At the r²SCAN+rVV10 level, charge-compensated Sr-doped tetragonal HfO2 (P42/nmc) with Sr on 3.12% of cation sites and vacancies on 1.56% of O sites (coherent with the (111) plane of the polar phase at -3% biaxial strain, in its own most stable orientation, one SQS supercell (Hf31SrO63)) (remark: the tetragonal cell is distorted, and is tetragonal only on average) shows an effective coordination number of strontium of 6.6, a mean Sr bond length of 2.434 Å, an effective coordination number of hafnium of 6.4, a mean Hf bond length of 2.118 Å, an effective coordination number of oxygen of 3.3 and a mean O bond length of 2.124 Å.
At the r²SCAN+rVV10 level, polar orthorhombic (Pca21) ZrO2 with Sr on 3.12% of the cation sites and compensating vacancies on 1.56% of the O sites (zero external stress, random alloy modelled by one Zr31SrO63 SQS) shows an effective coordination number of strontium of 6.3, a mean Sr bond length of 2.444 Å, an effective coordination number of zirconium of 6.6, a mean Zr bond length of 2.143 Å, an effective coordination number of oxygen of 3.3 and a mean O bond length of 2.144 Å.
At the r²SCAN+rVV10 level, HfO2:Sr (6.25 cat%) in the monoclinic P21/c phase with compensating V_O on 3.12% of sites (coherent with the (111) plane of the polar phase at +2% biaxial strain, in its own most stable orientation, one SQS supercell (Hf30Sr2O62)) shows an effective coordination number of strontium of 5.8, a mean Sr bond length of 2.407 Å, an effective coordination number of hafnium of 6.5, a mean Hf bond length of 2.117 Å, an effective coordination number of oxygen of 3.3 and a mean O bond length of 2.120 Å.
At the r²SCAN+rVV10 level, perovskite-phase SrTiO3 with Ba occupying 3 of the Sr sites in 4 formula units (lowest arrangement found, (111) film at 0% biaxial strain, space group Pm) (remark: not checked against measurements; for one orientation of the dopants) shows a Sr effective coordination number of 11.7, a maximum displacement of strontium atoms from their ideal sites of 0.13 Å, a mean titanium–ligand distance of 1.955 Å, a minimum first-shell bond length R_min of Ti of 1.879 Å, a Ti effective coordination number of 5.4 and a maximum displacement of titanium atoms from their ideal sites of 0.17 Å.
At the r²SCAN+rVV10 level, perovskite-phase SrTiO3 with Ba occupying 3 of the Sr sites in 4 formula units (lowest arrangement found, (001) film clamped to the lattice of SrRuO3, space group P4mm) (remark: not checked against measurements; for one orientation of the dopants) shows a Sr effective coordination number of 11.7, a maximum displacement of strontium atoms from their ideal sites of 0.15 Å, a mean titanium–ligand distance of 1.943 Å, a minimum first-shell bond length R_min of Ti of 1.827 Å, a Ti effective coordination number of 5.4 and a maximum displacement of titanium atoms from their ideal sites of 0.20 Å.
According to r²SCAN+rVV10, charge-compensated Sr-doped tetragonal ZrO2 (P42/nmc) with Sr on 3.12% of cation sites and vacancies on 1.56% of O sites (coherent with the (001) plane of the polar phase at 0% biaxial strain, in its own most stable orientation, one SQS supercell (Zr31SrO63)) has an effective coordination number of strontium of 6.8, a mean Sr bond length of 2.446 Å, an effective coordination number of zirconium of 6.4, a mean Zr bond length of 2.144 Å, an effective coordination number of oxygen of 3.2 and a mean O bond length of 2.147 Å.
According to r²SCAN+rVV10, charge-compensated Sr-doped tetragonal HfO2 (P42/nmc) with Sr on 6.25% of cation sites and vacancies on 3.12% of O sites (zero external stress, random alloy modelled by one Hf30Sr2O62 SQS) (remark: the tetragonal cell is distorted, and is tetragonal only on average) has an effective coordination number of strontium of 7.1, a mean Sr bond length of 2.487 Å, an effective coordination number of hafnium of 6.7, a mean Hf bond length of 2.133 Å, an effective coordination number of oxygen of 3.4 and a mean O bond length of 2.139 Å.
According to r²SCAN+rVV10, polar orthorhombic (Pca21) Hf0.5Zr0.5O2 with Sr on 3.12% of the cation sites and compensating vacancies on 1.56% of the O sites (zero external stress, random alloy modelled by one Zr16Hf15SrO63 SQS) has an effective coordination number of strontium of 6.3, a mean Sr bond length of 2.441 Å, an effective coordination number of hafnium of 6.7, a mean Hf bond length of 2.129 Å, an effective coordination number of zirconium of 6.6 and a mean Zr bond length of 2.143 Å.
At the r²SCAN+rVV10 level, perovskite SrTiO3 with 1 Ba for Sr in 4 formula units ((001) film clamped to the lattice of SrRuO3, space group Pm) (remark: not checked against measurements; for one orientation of the dopants) shows a Sr effective coordination number of 11.9, a maximum displacement of strontium atoms from their ideal sites of 0.08 Å, a mean titanium–ligand distance of 1.951 Å, a minimum first-shell bond length R_min of Ti of 1.865 Å, a Ti effective coordination number of 5.8 and a maximum displacement of titanium atoms from their ideal sites of 0.11 Å.
According to r²SCAN+rVV10, perovskite SrTiO3 with 2 Sr replaced by La and 2 Ti by Al in a supercell of 8 formula units (one quasi-random cell, stress-free, space group Amm2) (remark: not checked against measurements) has a Sr effective coordination number of 11.1, a maximum displacement of strontium atoms from their ideal sites of 0.11 Å, a mean titanium–ligand distance of 1.947 Å, a minimum first-shell bond length R_min of Ti of 1.912 Å, a Ti effective coordination number of 6 and a maximum displacement of titanium atoms from their ideal sites of 0.04 Å.
According to r²SCAN+rVV10, polar orthorhombic (Pca21) ZrO2 with Sr on 9.38% of the cation sites and compensating vacancies on 4.69% of the O sites (zero external stress, random alloy modelled by one Zr29Sr3O61 SQS) has an effective coordination number of strontium of 6.8, a mean Sr bond length of 2.473 Å, an effective coordination number of zirconium of 6.3, a mean Zr bond length of 2.133 Å, an effective coordination number of oxygen of 3.2 and a mean O bond length of 2.142 Å.
According to r²SCAN+rVV10, polar orthorhombic (Pca21) Hf0.5Zr0.5O2 with Sr on 6.25% of the cation sites and compensating vacancies on 3.12% of the O sites (zero external stress, random alloy modelled by one Hf15Zr15Sr2O62 SQS) has an effective coordination number of strontium of 6.2, a mean Sr bond length of 2.452 Å, an effective coordination number of hafnium of 6.6, a mean Hf bond length of 2.126 Å, an effective coordination number of zirconium of 6.4 and a mean Zr bond length of 2.138 Å.
At the r²SCAN+rVV10 level, monoclinic (P21/c) ZrO2 with Sr on 3.12% of the cation sites and Mo on 3.12% of the cation sites (stress-free, one quasi-random Zr30SrMoO64 cell) shows an effective coordination number of strontium of 6.8, a mean Sr bond length of 2.375 Å, an effective coordination number of zirconium of 6.7, a mean Zr bond length of 2.142 Å, an effective coordination number of molybdenum of 5.9 and a mean Mo bond length of 1.959 Å.
According to r²SCAN+rVV10, perovskite SrTiO3 with 1 Ba for Sr in 4 formula units ((001) film at -3% biaxial strain, space group Cmm2) (remark: not checked against measurements; for one orientation of the dopants) has a Sr effective coordination number of 11.2, a maximum displacement of strontium atoms from their ideal sites of 0.15 Å, a mean titanium–ligand distance of 1.913 Å, a minimum first-shell bond length R_min of Ti of 1.831 Å, a Ti effective coordination number of 5.4 and a maximum displacement of titanium atoms from their ideal sites of 0.21 Å.
According to r²SCAN+rVV10, charge-compensated Sr-doped tetragonal Hf0.5Zr0.5O2 (P42/nmc) with Sr on 3.12% of cation sites and vacancies on 1.56% of O sites (coherent with the (001) plane of the polar phase at 0% biaxial strain, in its own most stable orientation, one SQS supercell (Zr16Hf15SrO63)) (remark: the tetragonal cell is distorted, and is tetragonal only on average) has an effective coordination number of strontium of 7.4, a mean Sr bond length of 2.513 Å, an effective coordination number of hafnium of 6.5, a mean Hf bond length of 2.127 Å, an effective coordination number of zirconium of 6.5 and a mean Zr bond length of 2.142 Å.
At the r²SCAN+rVV10 level, tetragonal (P42/nmc) Hf0.5Zr0.5O2 with Sr on 9.38% of the cation sites and compensating vacancies on 4.69% of the O sites (stress-free, one quasi-random Zr15Hf14Sr3O61 cell) (remark: the tetragonal cell is distorted, and is tetragonal only on average; nearer to cubic than to tetragonal) shows an effective coordination number of strontium of 7.2, a mean Sr bond length of 2.487 Å, an effective coordination number of hafnium of 6.7, a mean Hf bond length of 2.138 Å, an effective coordination number of zirconium of 6.8 and a mean Zr bond length of 2.157 Å.